Task: estimate the DFT (r2SCAN) result for an O atom (bonded to 2 In, 1 Ga and 1 Zn; 3.62 Å from the defect) at interstitial H (charge +1; as a hydroxyl; nearest metals Zn at 2.5 Å, Ga at 2.7 Å, In at 2.8 Å, Zn at 2.9 Å and Zn at 3.0 Å) in reduced-density amorphous InGaZnO4 (ρ = 5.53 g cm⁻³) (remark: such values missed their lab check; a learned potential made the glass).
Answer: ¹⁷O C_Q 3.44 MHz and asymmetry parameter of the nuclear quadrupole interaction 0.46

Task: estimate the r²SCAN+rVV10 result for polar orthorhombic (Pca21) Hf0.5Zr0.5O2 with Sr on 6.25% of the cation sites and compensating vacancies on 3.12% of the O sites ((001) film, 0% biaxial strain, Hf15Zr15Sr2O62 SQS cell, single domain, axis 1 = long axis, axis 3 ∥ P (fluorite reference)) (remark: not checked against measurements).
Answer: substrate-clamped piezoelectric constant d33,f in the out-of-plane direction -4.25 pm/V

Q: What does ωB97X-D3(BJ) give for gaseous ReO(NH2) (name: amidooxorhenium)?
A: The Re-O internuclear distance is 1.670 Å, the Re-N internuclear distance is 1.899 Å and the angle between the Re–N and Re–O bonds is 132 °.

Task: estimate the DFT (r2SCAN) result for F-43m InAs containing 6.6×10²⁰ cm⁻³ of Zn_In defects (3.7% of In sites) (periodically arranged neutral impurities, cell dimensions from r2SCAN+rVV10 for the undoped crystal, no spin-orbit interaction) (remark: the same calculation in HSE06 missed its lab check).
Answer: BM shift (undoped host, RBA, same hole density p) 0.431 eV, optical mass m_opt of the pristine host in the rigid-band approximation (RBA) at equivalent hole doping 0.478 m0 and ħω_p (unscreened, undoped host in the RBA, equal hole density) 1.38 eV

Task: estimate the r²SCAN+rVV10//rev-vdW-DF2 result for the H-transfer step from adsorbed HCHO to the Mo(111) surface, HCHO* → HCO* + H* (remark: the same calculation in rev-vdW-DF2 missed its lab check).
Answer: Ea from the adsorbed reactant 0.57 eV and Ea,app (from the gas-phase reactant) -1.89 eV

Task: estimate the r²SCAN+rVV10 result for t-phase Hf0.5Zr0.5O2 (P42/nmc) with 12.5% La (cation-site basis) and 3.12% compensating O vacancies (O-site basis) (in-plane cell vectors of the polar phase's (001) plane scaled by -2% biaxial strain, own orientation of lowest energy, one special quasi-random Hf14Zr14La4O62 cell) (remark: not checked against measurements; the tetragonal cell is distorted, and is tetragonal only on average).
Answer: one third of the trace of the optical dielectric tensor 4.85

Task: estimate the optB88-vdW on rev-vdW-DF2 geometries result for an ordered monolayer of the carboxylic acid C13H26O2 (R-COOH → RCOO* + ½ H2, R = dodecyl) on Ta(110) (clean surface) (coverage 3.72 molecules nm⁻², 2 per surface cell) (remark: not checked against measurements; noisy by about 0.05 eV).
Answer: work function of the unfunctionalized surface 4.99 eV

Task: estimate the ωB97X-D3(BJ) result for gaseous Ru(OSiH2OSiH2OH)Cp(CO)2.
Answer: molecular dipole moment 6.19 D

Task: estimate the r²SCAN+rVV10 result for a free-standing (110) slab of monoclinic (P21/c) Hf0.5Zr0.5O2 with 4 cation layers (bare, with alternating planes of hafnium and zirconium) (remark: not checked against measurements).
Answer: mean interplanar spacing of cation planes 1 and 2 over both film surfaces, indexed from each surface inwards 1.185 Å and mean interplanar spacing of cation planes 2 and 3 over both film surfaces, indexed from each surface inwards 2.421 Å

Q: What does DFT (r2SCAN) give for a C–vacancy defect pair (C_{S}–v_{W}) in 2H-S2W (2H polytype, experimental lattice constants, charge state -2) (remark: such values missed their lab check, which had only other elements)?
A: The initial-state shift in S 2p core-electron binding energy (ΔCEBE) from its perfect-crystal value, for a single atom 2.0 Å from the defect center is -0.26 eV, the initial-state shift in W 4f core-electron binding energy (ΔCEBE) from its perfect-crystal value, for a single atom 2.2 Å from the defect center is -0.80 eV, the initial-state shift in S 2p core-electron binding energy (ΔCEBE) from its perfect-crystal value, for a single atom 2.5 Å from the defect center is -0.25 eV, the initial-state shift in S 2p core-electron binding energy (ΔCEBE) from its perfect-crystal value, for a single atom 2.6 Å from the defect center is -1.67 eV, the initial-state shift in S 2p core-electron binding energy (ΔCEBE) from its perfect-crystal value, for a single atom 2.7 Å from the defect center is -1.77 eV and the initial-state shift in W 4f core-electron binding energy (ΔCEBE) from its perfect-crystal value, for a single atom 2.9 Å from the defect center is -1.15 eV.

Task: estimate the r²SCAN+rVV10 result for B(OiPr)3 adsorbed on α-cristobalite SiO2(101) with 4.9 single silanols per nm² (0.61 intact molecules per nm²).
Answer: E_def(surface) 0.18 eV, deformation energy of the adsorbate 0.09 eV, interaction energy between the deformed adsorbate and the deformed surface -1.24 eV and nonlocal dispersion contribution to the adsorption energy -0.50 eV

Task: estimate the ωB97M-V//ωB97X-D3(BJ) result for gaseous PO2(OH) (name: hydroxodioxophosphorus) (remark: not checked against measurements).
Answer: vertical ionization energy 12.50 eV, IP_ad 11.94 eV, vertical electron affinity 0.21 eV, adiabatic EA 1.30 eV and VDE of the anion 2.63 eV

Q: What does PBE0-D3(BJ) give for the gas-phase reaction ZrCp2(OiPr)2 → ZrCp2(OH)(OiPr) + propene?
A: The transition-state imaginary wavenumber (magnitude) is 1771 cm^-1, the internuclear distance of the partially broken C-H bond in the activated complex is 1.470 Å, the internuclear distance of the partially broken O-C bond in the activated complex is 1.783 Å and the r‡(O···H), forming is 1.180 Å.

Q: What does r²SCAN+rVV10 give for cation–anion codoped Pca2₁ Hf0.5Zr0.5O2 (Ga on 6.25% of cation sites, F on 3.12% of anion sites) (0 GPa, Hf15Zr15Ga2O62F2 quasirandom supercell, single configuration)?
A: The mass density ρ is 8.092 g/cc and the effective frequency of the polar lattice vibrations is 302 cm^-1.

Task: estimate the r²SCAN+rVV10 result for a free-standing (001) slab of monoclinic (P21/c) HfO2 with 6 cation layers (26 Å² surface cell, 2 H2O added to each of the top and bottom faces) (remark: not checked against measurements; sensitive to the arrangement of H).
Answer: abs(E_vac(top face) − E_vac(bottom face)) 0.01 eV and Δ(E_vac − E_VBM) relative to the bare film (bulk VBM, mean of the two faces) -1.50 eV

Task: estimate the transition-state theory on optB88-vdW//r²SCAN+rVV10 result for (benzene)(1,3-cyclohexadiene)ruthenium adsorbed on a full inhibitor layer of acetylacetone (enol) (bound by Hacac + NH2* → C5H7O2* + NH3; 3.4 per nm²), less one molecule per cell, on NH2/NH-terminated amorphous Si3N4 (4.3 NH2/nm², 4.3 NH/nm²) (slab cell with a surface area of 1.16 nm²) (remark: not checked against measurements; one patch of a glass that a learned potential made; the slab has a lower form; with estimated vibrations).
Answer: Arrhenius activation energy Ea,des for desorption of the intact molecule, T = 250 °C 0.75 eV, common logarithm of k_des in s⁻¹ for the molecularly adsorbed species leaving intact at 150 °C 8.9, common logarithm of k_des in s⁻¹ for the molecularly adsorbed species leaving intact at 250 °C 10.6 and common logarithm of k_des in s⁻¹ for the molecularly adsorbed species leaving intact at 350 °C 11.8